Simulation summary

AlCl3* → AlCl2* + Cl* on Al/Sc-terminated Al3Sc(111) with 3.0 Cp/nm² preadsorbed, 2.03 nm² cell
functional: harmonic transition-state theory on rev-vdW-DF2
remark: this method missed its lab check on clean surfaces' barriers; the saddle has no imaginary mode on a rigid slab; the surface itself rearranges; may include a further rebuilding of the surface; may be too fast, as any rise to the separated fragments isn't counted
log10 of the reaction probability per collision from the gas (300 °C, if the layer doesn't block it): 0.0

WSi2(112) surface reaction WOCl4* → WCl4* + O* (tetragonal structure, Si-terminated slab, 14.5 at./nm² of preadsorbed Si), 1.24 nm² cell
functional: harmonic transition-state theory on optB88-vdW//rev-vdW-DF2
remark: the same calculation in rev-vdW-DF2 missed its lab check on clean surfaces' barriers; the barrier may be too high, as the path starts above the reactants' lowest state; the saddle has no imaginary mode on a rigid slab; the search may have missed a lower arrangement of the layer; further bonds break past the saddle
log10 of the reaction probability per collision from the gas (300 °C): 0.0